1. MnS (space group P63/mmc, hexagonal): WC largest local magnetic moment (spin contribution) 3.839 Bohr magnetons; vs experiment: MnS (α, Fm-3m): ordered moment = 5 μB (for Mn, 4.2 K)
2. GaAl5Sb3As3 (space group Pm), +0.5% uniaxial strain along [001]: HSE06@PBE computed band gap Eg 1.18 eV
3. NbSeTe (space group P3m1, trigonal): r2SCAN+rVV10 DOS within ~0.4 eV of EF 0.715 states/eV per atom
4. ordered TiSi0.625Ge0.375 (space group C2/m, monoclinic), -3% isotropic strain within the (100) plane: optB88-vdW computed band gap Eg 0.00 eV
5. CdCuB4H16 (space group Cmm2, orthorhombic): PET-OMat-S (machine-learned potential) ΔHf 0.03 eV/atom
6. SrYZnTaO6 (space group F-43m, cubic): DFT-PBE conduction-band effective mass 0.78 m0
7. Cs4HfGeCl12 (space group R-3m, rhombohedral): PET-OMat-S (machine-learned potential) polycrystalline shear modulus in the Voigt-Reuss-Hill approximation 4.34 GPa, modulus of elasticity (Hill average) 11.19 GPa, elastic stiffness coefficient c11 14.69 GPa, elastic stiffness coefficient c12 5.92 GPa, elastic stiffness coefficient c13 5.62 GPa, elastic stiffness coefficient c33 16.24 GPa
8. BC2O (space group Pmm2, orthorhombic), using the BC2N cell parameters: DFT-PBE computed band gap Eg 0.00 eV